Computed values

With PBE0-D3(BJ)//ωB97X-D3(BJ), we obtain for gas-phase POCl fragmenting into PO and atomic chlorine (remark: not checked against measurements) a bond dissociation energy at 0 K of 3.80 eV. Calculations on La+Ta co-substituted Hf0.5Zr0.5O2 with the tetragonal P42/nmc structure (cation-site fractions: 6.25% La, 6.25% Ta) (in-plane lattice fixed to the polar phase's (001) plane at 0% biaxial strain, most stable orientation of this phase, one Hf14Zr14La2Ta2O64 special quasirandom structure) with r2SCAN+rVV10 (remark: not checked against measurements; the tetragonal cell is distorted, and is tetragonal only on average) yield a shortest edge of the pseudocubic cell of 5.079 Å, a middle edge of the pseudocubic cell of 5.107 Å and a longest edge of the pseudocubic cell of 5.272 Å. Calculations on the gas-phase reaction Ru(chd)(CO)3 → Ru(chd)(CO)2 + CO (chd: 1,3-cyclohexadiene) with a collision-limit estimate on r2SCAN-D4//PBE0-D3(BJ) (remark: not checked against measurements) yield a log10 of an upper bound on the high-pressure rate constant in s⁻¹ (200 °C) of -1.6, a log10 of an upper bound on the high-pressure rate constant in s⁻¹ (300 °C) of 1.9 and a log10 of an upper bound on the high-pressure rate constant in s⁻¹ (400 °C) of 4.3. Calculations on B2H6 adsorbed on amorphous Si3N4 with 4.3 NH2 and 4.3 NH per nm² (1.16 nm² cell) with ωB97M-V//r2SCAN+rVV10 (remark: not checked against measurements; one patch of a glass that a learned potential made; the slab has a lower form) yield a molecular adsorption energy (negative if bound) of -0.43 eV.